First-principles data

We ran transition-state theory on HSE06-D3(BJ)//r2SCAN+rVV10 on the reaction O-H* + MoOCl4 → O-MoOCl3* + HCl on Si0.5Ge0.5(100) with OH on each dimer's Si and H on its Ge, on alternate sides of the row (1.22 nm² cell, gas at 10 Pa) (remark: r2SCAN+rVV10 missed its lab check on sticking probabilities; an electron probably moves on adsorption; its electronic state is in doubt; one random arrangement of the alloy) and found that its base-10 logarithm of the per-site net rate in s⁻¹ at 150 °C, assuming no competing reactions is 2.5, its base-10 logarithm of the per-site net rate in s⁻¹ at 250 °C, assuming no competing reactions is 3.9, its base-10 logarithm of the per-site net rate in s⁻¹ at 350 °C, assuming no competing reactions is 4.1 and its base-10 logarithm of the per-site net rate in s⁻¹ at 450 °C, assuming no competing reactions is 4.1.
When bis(ethylcyclopentadienyl)ruthenium adsorbed on a full inhibitor layer of diethyl sulfide (bound by Et2S → C2H5S* + C2H5*; 2.2 per nm²), less one molecule per cell, on bare (100) face of TiN (1.78 nm² cell) is calculated with r2SCAN+rVV10 (remark: not checked against measurements), the energy change on adsorption of the intact molecule (negative if bound) is -1.18 eV.
When the reaction Mo(PhEt)2 → C16H19Mo* + H* (by C-H scission; Mo(PhEt)2 = bis(ethylbenzene)molybdenum) on amorphous MoO3 with 4.1 OH per nm² (a model of molybdenum's native oxide) (1.46 nm² cell) is calculated with optB88-vdW//r2SCAN+rVV10 (remark: r2SCAN+rVV10 missed its lab check on barriers; a higher saddle may lie on the way; a lower path may exist; one patch of a glass that a learned potential made), the activation energy from the adsorbed state is 2.39 eV and the ΔE‡ relative to the separated reactants is -0.42 eV.
We ran transition-state theory on r2SCAN+rVV10 on the reaction O-H* + Ru(EtCp)2 → O-Ru(EtCp)* + EtCpH (Ru(EtCp)2 = bis(ethylcyclopentadienyl)ruthenium) on rutile SnO2(110) bearing 4.7 on-top (terminal) OH and 4.7 bridging OH per square nanometre (1.29 nm² cell, gas at 10 Pa) (remark: this method missed its lab check on sticking probabilities; an electron probably moves on adsorption; sensitive to the slab's thickness) and found that its activation energy for reaction out of the adsorbed state from the Arrhenius equation at 250 °C is 2.08 eV, its log10 of the prefactor of the reaction from the adsorbed state in s⁻¹ at 250 °C is 13.5 and its log10[k(250 °C)/s⁻¹] for the adsorbed precursor state reacting is -6.6.
We ran transition-state theory on rev-vdW-DF2//r2SCAN+rVV10 on the reaction Ru(EtCp)2 → C14H17Ru* + H* (by C-H scission, with the H going to the surface's O; Ru(EtCp)2 = bis(ethylcyclopentadienyl)ruthenium) at a full inhibitor layer of aniline (bound by aniline → C6H6N* + ½ H2; 4.0 per nm²), less one molecule per cell, on (0001)-oriented Ru with a (2×2) superstructure of hcp-bound O (one O per four surface Ru atoms) (1.76 nm² cell, gas at 10 Pa) (remark: not checked against measurements; an unconfirmed saddle; the product can fall back, so it assumes a further step that takes 1 s; with estimated vibrations) and found that its base-10 logarithm of the per-site net rate in s⁻¹ at 150 °C, assuming no competing reactions is -16.6, its base-10 logarithm of the per-site net rate in s⁻¹ at 250 °C, assuming no competing reactions is -16.1 and its base-10 logarithm of the per-site net rate in s⁻¹ at 350 °C, assuming no competing reactions is -15.8.
We ran transition-state theory on HSE06-D3(BJ)//r2SCAN+rVV10 on the reaction GeCl4 → GeCl3* + Cl* (with one of the surface's OH pulled off it and onto the Ge, so that the unit has no bond to the surface) on amorphous Al2O3 with 7.2 OH per nm² (1.11 nm² cell, gas at 10 Pa) (remark: r2SCAN+rVV10 missed its lab check on sticking probabilities; a lower path may exist; includes a surface proton's move; one patch of a glass that a learned potential made; the saddle may be that of another motion; the slab has a lower form; with estimated vibrations) and found that its log10[k(250 °C)/s⁻¹] for the adsorbed precursor state reacting is 4.3.
When the reaction O-[C3H9Si]* + Ru(EtCp)2 → O-Ru(EtCp)* + [C3H9Si]EtCp (Ru(EtCp)2 = bis(ethylcyclopentadienyl)ruthenium) at a full inhibitor layer of (dimethylamino)trimethylsilane (bound by SiMe3(NMe2) + H* → SiC3H9* + C2H7N; 3.1 per nm²) on hydroxylated monoclinic HfO2(-111) surface with 2.3 terminal and 2.3 bridging OH groups per nm² (1.31 nm² cell, gas at 10 Pa) is calculated with transition-state theory on rev-vdW-DF2//r2SCAN+rVV10 (remark: not checked against measurements; from a constrained structure, not a true saddle; with estimated vibrations), the decadic logarithm of the reaction probability per incident molecule at 250 °C is -57.8.
When tricarbonyl(trimethylenemethane)ruthenium adsorbed on a full inhibitor layer of 1,2,4-triazole (bound by triazole → C2H2N3* + ½ H2; 5.4 per nm²) on clean Cu(111) (1.48 nm² cell) is calculated with r2SCAN+rVV10 (remark: not checked against measurements), the energy change on adsorption of the intact molecule (negative if bound) is -0.46 eV.
We ran r2SCAN+rVV10 on HfCl4 adsorbed on a full inhibitor layer of (tert-butyl)(dimethylamino)dimethylsilane (bound by SiMe2(tBu)(NMe2) → SiC8H20N* + ½ H2; 2.0 per nm²) on clean W(110) (1.48 nm² cell) (remark: it binds more strongly between the inhibitors) and found that its minimum Cl(molecule)–H(inhibitor) distance is 2.91 Å, its vertical distance of the precursor's Hf above the undisturbed layer's highest heavy atom is 1.3 Å and its net molecular charge in the adsorbed state (Bader partitioning) is -0.03 e.
When the reaction MoOCl4 → MoOCl4 (which only trades Cl with the surface, and is left with no bond to it) on Si(100)-(2×1) with Cl-Si-Si-Cl surface dimers (one Cl per dimer atom) (1.18 nm² cell, gas at 10 Pa) is calculated with transition-state theory on optB88-vdW//r2SCAN+rVV10 (remark: r2SCAN+rVV10 missed its lab check on sticking probabilities; a product has no bond to the surface, and might desorb; the saddle covers only part of the step), the log10(k_rev/s⁻¹) at 250 °C is 4.1.
We ran transition-state theory on HSE06-D3(BJ)//r2SCAN+rVV10 on the reaction O-H* + HfCl4 → O-HfCl3* + HCl at a full inhibitor layer of butylphosphonic acid (bound by BuPO3H2 → PC4H10O3* + H*; 2.8 per nm²), less one molecule per cell, on (0001) surface of wurtzite CoO bearing 5.7 bridging OH groups per square nanometre, representing cobalt native oxide (1.40 nm² cell, gas at 10 Pa) (remark: not checked against measurements; a surface atom is drawn up, over an unknown barrier; from a constrained structure, not a true saddle; the separated products may be too high; with estimated vibrations) and found that its base-10 logarithm of the per-site net rate in s⁻¹ at 150 °C, assuming no competing reactions is -8.8, its base-10 logarithm of the per-site net rate in s⁻¹ at 250 °C, assuming no competing reactions is -4.6 and its base-10 logarithm of the per-site net rate in s⁻¹ at 350 °C, assuming no competing reactions is -1.8.
We ran r2SCAN+rVV10 on the reaction Ru(chd)(CO)2* + H2 → RuH(CO)2(chd·H)* (and then RuC8H10O2 leaves to the gas) on β-Si3N4(0001) with 6.0 OH and 6.0 NH per nm², carrying the product of Ru(chd)(CO)3 → Ru(chd)(CO)2* + CO (1.50 nm² cell) (remark: not checked against measurements; a higher saddle may lie on the way; a lower path may exist; an unconfirmed saddle; the adsorbed and transition states count from slightly different forms of the surface; the reference surface relaxed to a lower form; the saddle may be that of another motion; the slab has a lower form) and found that its activation energy from the adsorbed state is 0.90 eV and its greatest barrier out of a local minimum on the reaction path is 1.06 eV.
We ran transition-state theory on r2SCAN+rVV10 on the reaction O-H* + HfCl4 → O-HfCl3* + HCl at a full inhibitor layer of (dimethylamino)trimethylsilane (bound by SiMe3(NMe2) + H* → SiC3H9* + C2H7N; 2.8 per nm²), less one molecule per cell, on wurtzite-phase ZnO(0001) hydroxylated to a coverage of 5.6 bridge-bonded OH per nm² (1.44 nm² cell, gas at 10 Pa) (remark: not checked against measurements; from a constrained structure, not a true saddle; the polar slab has an unscreened field; the products lie above the transition state; with estimated vibrations) and found that its base-10 logarithm of the per-site net rate in s⁻¹ at 150 °C, assuming no competing reactions is -0.8, its base-10 logarithm of the per-site net rate in s⁻¹ at 250 °C, assuming no competing reactions is 2.4 and its base-10 logarithm of the per-site net rate in s⁻¹ at 350 °C, assuming no competing reactions is 3.9.
We ran r2SCAN+rVV10 on HfCl4 adsorbed on bare β-Mo2N(001) (1.44 nm² cell) (remark: r2SCAN+rVV10's magnetism here may be an artefact; the slab has a lower form) and found that its change in surface dipole moment per simulation cell upon adsorption (positive when its positive end faces outward) is -0.20 e Å, its ΔΦ is 0.25 eV, its ZPVE contribution to the adsorption energy is 0.03 eV and its adsorption entropy ΔS_ads at 250 °C and 1 bar, harmonic approximation is -202 J/(mol K).
We ran rev-vdW-DF2//r2SCAN+rVV10 on bis(ethylbenzene)molybdenum adsorbed on 4H-SiC(0001), with one H on each top Si atom (0.98 nm² cell) (remark: not checked against measurements; a structure isn't fully relaxed; crowded by its periodic images; on the hexagonally stacked one of this polytype's two terraces) and found that its energy change on adsorption of the intact molecule (negative if bound) is -0.74 eV.
When the reaction C2H5O* + H2 → EtOH + H* at a full inhibitor layer of ethanol (bound by EtOH + OH* → C2H5O* + H2O; 3.4 per nm²) on W native oxide, modeled as a-WO3 with 4.1 OH/nm² (1.46 nm² cell) is calculated with r2SCAN+rVV10 (remark: this method missed its lab check on layers' densities and losses; one patch of a glass that a learned potential made), the activation energy from the adsorbed state is 1.97 eV, the ΔE‡ relative to the separated reactants is 1.88 eV, the ΔE_rxn (separated reactants → adsorbed products) is 1.02 eV, the overall reaction energy, separated reactants to separated products is 1.18 eV and the energy cost of desorbing the volatile by-product is 0.16 eV.